Computed values

sulvanite (Cu3VS4) / BLYP (remark: without LO-TO splitting) / highest phonon wavenumber at q = 0 (without LO–TO splitting): 417 cm-1
Gd1 H2 N1 O5 [P21, no. 4] / vdW-DF3-opt2 (remark: in its own antiferromagnetic order) / magnetization M: 0.00 μB per atom
Nb2SnC MAX phase [P63/mmc] / DFT (PBEsol) / isotropic shear modulus: 89.2 GPa / polycrystalline Young's modulus E: 229 GPa / isotropic Poisson ratio ν: 0.285 / C11: 280 GPa / C12: 108 GPa / C13: 137 GPa; vs experiment: Young's modulus = 216 GPa (211 MAX phase)
Nb2CAs MAX phase [P63/mmc] / rev-vdW-DF2 / P-wave velocity: 6.91 km/s / speed of sound (shear): 3.97 km/s / characteristic Debye temperature Θ: 537 K; vs experiment: Debye temperature = 520 K (211 MAX phase, calorimetric)